First-principles data

Compound & Symmetry & System & Functional & Remark & Substitutional energy [eV] \\
\hline
demicheleite-(Br) (BiSBr) & Pnma & Hf$_\text{Bi}$, 1 out of 8 & GGA-PBEsol & doubtful: it includes the strain energy of another functional's geometry & -1.9 \\
V2CoNiSi2 & P-4m2 & Cr substituting for V, 1 in 8 & GGA-PBE & - & 0.6 \\
orthorhombic Ta$_2$O$_5$ & Cmmm & N$_\text{O}$ (site 1 of 3), 1 out of 20 & r²SCAN & doubtful: it includes the strain energy of another functional's geometry & 5.3 \\
rhombohedral Y$_2$Sc$_2$AlN$_5$ & R3m & Ba$_\text{Y}$ (site 1 of 2), 1 out of 6 & GGA-PBEsol & doubtful & 4.0 \\
monoclinic ordered Al$_{1.5}$Ga$_{0.5}$O$_3$ & Cm & Pb$_\text{Al}$ (site 1 of 3), 1 out of 9 & GGA-PBE & doubtful: it includes the strain energy of another functional's geometry & 6.9 \\
rhombohedral SbI$_3$ & - & As$_\text{Sb}$, 1 out of 8 & rev-vdW-DF2 & - & 0.6 \\
A15 Nb$_3$Ge & - & As$_\text{Ge}$, 1 out of 8 & r²SCAN & - & -0.4 \\
MnAl$_2$O$_4$ spinel & Fd$\bar{3}$m & Bi$_\text{Mn}$, 1 out of 8 & r²SCAN & - & 6.6 \\
trigonal HfZr$_2$S$_5$Se & P3m1 & As$_\text{Se}$, 1 out of 4 & PBE+D3(BJ) & - & 2.1 \\
rhombohedral NbTi$_3$C$_4$ & R$\bar{3}$m & Cl$_\text{C}$ (next to 6 Ti), 1 out of 16 & PET-OMat-S (machine-learned potential) & - & 0.5 \\
tetragonal ordered Hf$_{0.5}$Zr$_{0.5}$O$_2$ & P$\bar{4}$m2 & F$_\text{O}$ (next to 2 Zr), 1 out of 16 & LAK & doubtful: it includes the strain energy of another functional's geometry & 1.9 \\
monoclinic Pb$_3$Sn$_2$S$_5$ & C2/m & Sb$_\text{S}$ (site 1 of 3), 1 out of 15 & LDA & doubtful: it includes the strain energy of another functional's geometry & 1.5 \\
monoclinic In$_3$Al$_2$NAs$_4$ & Cm & Zn$_\text{Al}$ (site 2 of 2), 1 out of 6 & r²SCAN & doubtful: it includes the strain energy of another functional's geometry & 1.1 \\
orthorhombic TiNbS$_4$ & Cmmm & N$_\text{S}$ (next to 2 Nb and 1 Ti), 1 out of 16 & r²SCAN & - & 0.8 \\
monoclinic B$_3$Al$_4$NAs$_6$ & Cm & Si$_\text{B}$ (site 1 of 3), 1 out of 9 & PET-OMAD-S (machine-learned potential) & - & -0.1 \\
monoclinic W$_3$S$_5$Se & Cm & Mo$_\text{W}$ (next to 5 S and 1 Se), 1 out of 9 & optB88-vdW & - & -0.2 \\